DFT results

Calculations on YbCd2P2 (P-3m1) with MACE-MPA-0 (machine-learned potential) (remark: without LO-TO splitting) yield a highest-frequency Γ mode without LO–TO splitting of 254 cm-1.